DFT results

Calculations on SrAg4Sb2 (space group R-3m) (compare: mixture) with RPBE against the same mixture yield an energy above the competing-phase mixture (RPBE) of 9 meV/atom.
With RPBE against the same mixture relaxed again, we obtain for NiMoN2 (nickel molybdenum nitride) (space group P63/mmc, no. 194) (compare: mixture) an energy above the competing-phase mixture (RPBE) of 211 meV/atom.
With RPBE against the same mixture relaxed again, we obtain for RbK4Li2Te2 (space group Pnma) (compare: mixture) an energy above the competing-phase mixture (RPBE) of 36 meV/atom.
With RPBE against the same mixture relaxed again, we obtain for CaNbN2 (space group R-3m) (compare: mixture) an energy above the competing-phase mixture (RPBE) of 73 meV/atom.
Calculations on Li2BaW2O8 (lithium barium tungsten oxide) (space group C2/c, no. 15) (compare: mixture) with RPBE against the same mixture relaxed again yield an energy above the competing-phase mixture (RPBE) of 16 meV/atom.
With RPBE against the same mixture, we obtain for cubic perovskite PbMoO3 (space group Pm-3m, no. 221) (compare: mixture) an energy above the competing-phase mixture (RPBE) of 213 meV/atom.
Calculations on Li3UF6 (lithium uranium fluoride) (space group Cmcm, no. 63) (compare: mixture) with RPBE against the same mixture relaxed again yield an energy above the competing-phase mixture (RPBE) of 18 meV/atom.
With RPBE against the same mixture relaxed again, we obtain for In3SnO6 (indium tin oxide) (space group R-3, no. 148) (compare: mixture) an energy above the competing-phase mixture (RPBE) of 65 meV/atom.